First-principles data

low-density non-crystalline InGaZnO4 (mass density 4.75 g/cm³), O atom (bonded to 2 Ga and 1 Zn; 3.61 Å from the defect) at an O vacancy holding one H (charge -1; as H on metal; the missing O was bonded to 2 In and 1 Zn; nearest metals In at 2.1 Å, In at 2.1 Å, Zn at 2.2 Å, Zn at 2.7 Å and Zn at 3.6 Å) / HSE06 on r2SCAN geometries (remark: such values missed their lab check; a learned potential made the glass; metals trap two of the electrons, and in HSE06 such forms are almost never as stable as charge +1) / ¹⁷O quadrupole coupling C_Q (eQV_zz/h): -4.98 MHz